Calculated properties

1. gas-phase dissociative ionization e⁻ + ZrCpMe3 → ZrMe3⁺ + Cp + 2 e⁻: PBE0-D3(BJ)//ωB97X-D3(BJ) (remark: not checked against measurements) thermochemical threshold at 0 K 10.60 eV
2. reaction CF<sub>3</sub>CH<sub>2</sub>CH<sub>3</sub>(g) + e⁻ → CF<sub>3</sub>⁻(g) + C<sub>2</sub>H<sub>5</sub>(g), parent molecule: 1,1,1-trifluoropropane: PBE0-D3(BJ)//ωB97X-D3(BJ) (remark: not checked against measurements) thermochemical threshold at 0 K 2.62 eV
3. gas-phase dissociative ionization e⁻ + InPhCl2 → InPhCl⁺ + Cl + 2 e⁻: PBE0-D3(BJ)//ωB97X-D3(BJ) (remark: not checked against measurements) thermochemical threshold at 0 K 10.66 eV
4. gas-phase ion-pair formation e⁻ + InMe2(SiCl3) → InMe(SiCl3)⁺ + CH3⁻ + e⁻: PBE0-D3(BJ)//ωB97X-D3(BJ) (remark: not checked against measurements) thermochemical threshold at 0 K 8.97 eV
5. ionizing collision of an electron with a free MoBr<sub>3</sub> molecule producing MoBr<sub>2</sub> + Br⁺ + 2e: B2GP-PLYP-D3(BJ)//ωB97X-D3(BJ) (remark: not checked against measurements) thermochemical threshold at 0 K 15.10 eV
6. gas-phase dissociative electron attachment e⁻ + Ge(OMe) → Ge⁻ + OCH3: B2GP-PLYP-D3(BJ)//ωB97X-D3(BJ) (remark: not checked against measurements) thermochemical threshold at 0 K 2.58 eV
7. gas-phase dissociative electron attachment e⁻ + GaMe2(NEt2) → GaMe2 + NEt2⁻: ωB97M-V//ωB97X-D3(BJ) (remark: not checked against measurements) thermochemical threshold at 0 K 2.70 eV
8. gas-phase dissociative electron attachment e⁻ + Ru(CO)3(thf) → Ru(CO)2(thf)⁻ + CO, thf: tetrahydrofuran: ωB97M-V//ωB97X-D3(BJ) (remark: not checked against measurements) thermochemical threshold at 0 K 1.04 eV
9. ionizing collision of an electron with a free BH<sub>3</sub>(CO) molecule producing BH<sub>2</sub>(CO) + H⁺ + 2e: CCSD(T)//ωB97X-D3(BJ) (remark: not checked against measurements) thermochemical threshold at 0 K 16.94 eV
10. the gas-phase dissociative ionization e⁻ + MoOBr2 → MoOBr⁺ + Br + 2 e⁻: CCSD(T)//ωB97X-D3(BJ) (remark: not checked against measurements; some of this molecule's thresholds have a large triples correction) thermochemical threshold at 0 K 11.98 eV
11. SH-loss channel giving rearranged [Ta(SH)<sub>3</sub>]⁻ in gas-phase DEA to Ta(SH)<sub>4</sub>: ωB97M-V//ωB97X-D3(BJ) (remark: not checked against measurements) thermochemical threshold at 0 K 0.34 eV
12. dissociative electron capture by gaseous BHCl<sub>2</sub> to give BHCl + Cl⁻: r²SCAN-D4//ωB97X-D3(BJ) (remark: not checked against measurements) thermochemical threshold at 0 K 1.53 eV